PBEsol on r2SCAN geometries gives Na migration by the vacancy mechanism in Ti2AlC (space group P63/mmc) (on Al's site, paired with a vacancy of Al) (remark: not checked against measurements; a structure wasn't relaxed in its final electronic state; activation energies built on it missed their lab check) a migration barrier (within the (001) plane) of 0.83 eV and a top of the highest hop in which the guest moves (above the lowest guest-vacancy pair) of 0.40 eV.

r2SCAN gives monoclinic (P21/c) ZrO2 with Tm on 6.25% of the cation sites and compensating vacancies on 1.56% of the O sites (stress-free, one quasi-random Zr30Tm2O63 cell) (remark: not checked against measurements) a mean optical permittivity of 4.77.

PBE0-D3(BJ)//ωB97X-D3(BJ) predicts that gaseous MoH2Cl2 (remark: the singlet is spin-contaminated, so the true gap may be twice this) has an energy of the singlet relative to the triplet of 35.4 kJ/mol.

r2SCAN+rVV10 gives the reaction O-SnCl3* + H2O → O-SnCl2(OH)* + HCl (co-reactant's ligand exchange; following O-H* + SnCl4 → O-SnCl3* + HCl; the grafted Sn is bonded to one O and one OH of the surface) on amorphous InGaZnO4 with 6.9 × 10¹⁴ OH groups/cm² (computational cell spanning 1.16 nm^2) (remark: one patch of a glass that a learned potential made) a change in the cell's outward dipole (after the step, with any gaseous product gone, from the surface before the step) of 0.33 e Å.

ωB97M-V/C-PCM//B3LYP-D4 gives the Si-N bond-breaking reaction in wet etching of silicon nitride by aqueous H3PO4 plus H3O⁺ (cluster model Si(NHSiH3)2(OH)-NHSiH3) (associative reaction path, 1 M etchant as a preformed complex, 3 added explicit waters) (remark: this method missed its lab check; ωB97M-V's Si-N barriers are far below those from measured etch rates) a Gibbs energy barrier at 25 °C (largest rise from the reactants or any minimum reached first) of 59.6 kJ/mol and a log10 of the Eyring rate per bond in s⁻¹ (25 °C, 1 mol/L of preassociated etchant) of 2.3.

r2SCAN on HSE06 geometries predicts that a silicon–titanium defect pair (Si_Al–Ti_Al) in w-aluminium nitride (charge +1, spin 1/2, about C1 symmetry, nucleus: Al with 4 N at 1.88 to 1.89 Å, 3.14 Å from the atom with the most spin) has a quadrupole coupling eQVzz/h of ²⁷Al of -1.78 MHz and a net spin on the atom (in its Voronoi cell) of 0.003 electrons.

RPBE//r2SCAN+rVV10 gives the etch step F2(g) → F (on a further Si and a further Si) + F (on the site's neighbour Si), with the surface's Si-Si parted (the first reaction of F2 near the Si-Si dimer bond of (*Si)2(*SiH)SiH; biaxially strained by -2%) on Si(100)(2×1) with two H atoms per dimer (one on each Si) (lateral cell size: 1.14 nm²) (remark: not checked against measurements) a reaction energy (from the separated reactants to the product) of -5.02 eV.

PBEsol gives an oxygen–phosphorus defect pair (O_Se–P_Se) in 2H-tungsten(IV) selenide (2H polytype, at the measured lattice, charge -1, C3v symmetry, local vibrational mode: the 3rd highest of 5) a harmonic wavenumber of 388 cm-1.